Calculated properties

## amorphous HfO2 on amorphous Al2O3, Hf atom (bonded to 6 O at 1.92 to 2.23 Å; 3.0 Å from the defect's centre; 5.9 Å into the amorphous HfO2 from the other interface) at interstitial H (charge +1; 4.7 Å into the amorphous HfO2 from the interface) in a stack
PBEsol ΔSCF on HSE06 geometries results
remark: atoms' shifts narrowly missed their lab check; one small model of the interface; the frozen core made Hf's shifts 21% too large in test molecules
Hf 4f CLS vs. mean BE inside defect-free a-HfO$_2$: -0.15 eV
Hf 4f ΔBE (initial-state part, ref. mean BE inside a-HfO$_2$ without the defect): -0.23 eV
final-state term in ΔE$_B$(Hf 4f), taking the interior mean of the defect-free amorphous HfO$_2$ as zero: 0.08 eV

## amorphous HfO2 on amorphous InGaZnO4, Hf atom (bonded to 6 O at 2.00 to 2.37 Å; 2.3 Å from the defect's centre; 3.6 Å into the amorphous HfO2 from the interface) at an O vacancy with added 2 H (charge +4; 5.3 Å into the amorphous HfO2 from the interface) in a stack
HSE06 ΔSCF results
remark: atoms' shifts narrowly missed their lab check; one small model of the interface; includes a wider rearrangement of the stack; the passivant doesn't stay bonded at the defect; the frozen core made Hf's shifts 21% too large in test molecules
Hf 4f core-level shift relative to the same atom in the defect-free structure: 0.39 eV

## m-HfO$_2$(001)/a-SiO$_2$ heterostructure, Hf atom (bonded to 6 O at 2.05 to 2.39 Å; 2.0 Å from the defect's centre; 6.3 Å into the monoclinic HfO2 from the other interface) at an O vacancy (charge 0; 5.9 Å into the monoclinic HfO2 from the interface) in a stack
r2SCAN ΔSCF on HSE06 geometries results
remark: atoms' shifts narrowly missed their lab check; one small model of the interface; the frozen core made Hf's shifts 21% too large in test molecules
Hf 4f XPS chemical shift from the mean line inside the monoclinic HfO$_2$ layer of the defect-free stack: -0.49 eV

## monoclinic hafnium(IV) oxide (#14), Sn–S defect pair ($\mathrm{Sn_{Hf}}$–$\mathrm{S_{O}}$), charge +2, on the O site with 3 Hf at 2.04 to 2.14 Å, atom: Hf with 6 O at 2.02 to 2.27 Å and 1 S at 2.48 Å, 2.3 Å from the defect
r2SCAN ΔSCF results
remark: such values missed their lab check, which had only other elements; the frozen core may make Hf's shifts 10 to 20% too large
E$_B$(Hf 4f) − E$_B$(Hf 4f, perfect crystal): 0.38 eV
initial-state term of ΔE$_B$(Hf 4f) (defective minus perfect crystal): 0.54 eV
final-state contribution to the Hf 4f core-level shift relative to the perfect crystal: -0.16 eV